According to PBE0-D3(BJ)/SMD//B3LYP-D4, Si–O bond cleavage in Si(OSiH₃)F₂-OSiH₃ (SiO₂ cluster model) by two HF molecules in aqueous solution (3 further explicit waters, etchant at 1 mol/L, its parts already together, associative path) (remark: this method missed its lab check; in ωB97M-V/SMD it lies below a neighboring minimum, so is no barrier from that side) has a Gibbs energy of the second transition state relative to the separated reactants (2 H transfers, 25 °C) of 44.1 kJ/mol. At the RPBE ΔSCF on r2SCAN+rVV10 geometries level, a surface Si atom (bonded to 3 Co and 2 Si, and to C of the adsorbate; level with the adsorbate-free surface's top heavy atom; one of 2 alike) beside reacted hexafluorobutadiene (split into C4F5 (on Co and Si) and F (on Si)) on clean Si-Co-Si trilayer-terminated CoSi₂(111) (coverage 0.91 per nm²) (remark: its lab check passed, but had no case like this; other products may be lower) shows a core-level Si 2p3/2 binding energy (from the Fermi level, calibrated to one measured line) of 99.10 eV and a core-level Si 2p3/2 binding-energy shift (relative to the substrate's own line) of -0.40 eV. According to transition-state theory on r2SCAN+rVV10 (no better than guessing on published processes), the initial uptake of tetrakis(dimethylamido)hafnium after the inhibitor iodoethane (100 Pa; a layer with a one-molecule gap in each cell wherever it stays) on bare Ru(0001) surface relative to amorphous HfO₂ with 6.7 OH nm⁻² (precursor at 10 Pa) (remark: this method missed its lab check on sticking probabilities; first steps on ideal surfaces, not a film's selectivity; one patch of a glass that a learned potential made; the limits are for a further step that takes 1 s or no time; this approach missed its lab check on selectivity; uptake on HfO2 may be too low; uptake on Ru(0001) may be too high) has a lower limit of log10 of the uptake rate on Ru(0001) over that on HfO2 (350 °C) of -3.8 and a upper limit of log10 of the uptake rate on Ru(0001) over that on HfO2 (350 °C) of -2.5. According to DFT (PBEsol), Cl→Al substitution (Cl in place of Al) at the Σ3 (111)[11̄0] symmetric tilt GB in CsCl-structure IrAl (one solute atom per 0.62 nm²) (remark: not checked against measurements; the fracture surfaces are metastable) has a Rice-Wang change in the work of separation per solute atom (negative if embrittling) (solute left where the cleavage finds it) of -2.79 eV. At the optB88-vdW//rev-vdW-DF2 level, the bond scission of adsorbed Mo(OH)Cl₄ that gives MoOCl₄* and H* on molybdenum (111) (remark: the same calculation in rev-vdW-DF2 missed its lab check; only an estimate, as no saddle converged; a reactant or product has no intact minimum; further bonds break past the saddle) shows an activation barrier from the adsorbed reactant of 1.34 eV. According to LC-ωPBE-D3(BJ)/SMD//B3LYP-D4 with no outer waters and a literature proton hydration energy, the aqueous-phase conversion of [Mg(OH)(H₂O)₅]⁺ to [Mg(OH)₂(H₂O)₄] with release of H⁺ (remark: the same calculation in ωB97M-V/SMD missed its lab check; the method's mean absolute error on like measurements is 4.1 log units) has a pKa at 25 °C of 18.4. At the LAK on r2SCAN geometries level, an O atom (neighbours Ga at 1.80 Å (which has 3 O), Ga at 2.04 Å (5 O), Ga at 2.09 Å (5 O); 2.95 Å from the defect) at an O vacancy (charge +1; the missing O was bonded to 3 Ga and 1 Zn; nearest metals Ga at 1.6 Å, Ga at 1.9 Å, Zn at 2.6 Å, Ga at 2.8 Å and Ga at 3.6 Å) in amorphous gallium-zinc oxide (5:1 Ga:Zn) (remark: a learned potential made the glass; this form is never the stable one in HSE06) shows a net s spin on the atom (in its PAW sphere) of 0.005 electrons and a net p spin on the atom (in its PAW sphere) of 0.110 electrons. According to r2SCAN meta-GGA, one Ca atom dissolved in the fluorosilicate dielectric (SiOF) with 7% F (charge +1, Fermi level at mid-gap, mean over cells' lowest sites) (remark: not checked against measurements; the glass is a bond-switching model; charge or spin leaves the guest in some cells) has a solution energy (against bulk Ca) of -0.74 eV and a solution energy (against a free Ca atom) of -2.84 eV.